Calculated properties

PBEsol at r2SCAN's lattice gives a defect pair of hydrogen at an interstitial site and a substitutional barium impurity at the hafnium site in monoclinic HfO₂ (charge state -1, C1 symmetry) a H–O bond length at the defect of 0.993 angstrom and a H···O distance from the defect H atom to the nearest acceptor it points toward of 1.839 angstrom.
HSE06 at r2SCAN's lattice gives Sr on Zr's site next to interstitial H in monoclinic ZrO2 (P21/c) (charge -1, C1 symmetry) (remark: the structure may be metastable in r2SCAN) a H–O bond length at the defect of 0.974 angstrom and a H···O distance from the defect H atom to the nearest acceptor it points toward of 1.826 angstrom.
PBEsol at r2SCAN's lattice predicts that a defect pair of hydrogen at an interstitial site and a zirconium vacancy in ordered Hf₀.₅Zr₀.₅O₂ (Pc) (polar orthorhombic polymorph, Hf/Zr ordered in alternate (001) layers, net charge -1, local symmetry C1) has a H–O bond length at the defect of 0.995 angstrom, a H···O distance from the defect H atom to the nearest acceptor it points toward of 1.978 angstrom and an O–O bond length at the defect of 1.470 angstrom.
r2SCAN gives As on Si's site next to interstitial H in α-quartz SiO2 (P3221) (charge 0, C1 symmetry) a H–O bond length at the defect of 0.970 angstrom, a H···O distance from the defect H atom to the nearest acceptor it points toward of 1.741 angstrom and a total spin moment m_spin of 0 Bohr magnetons.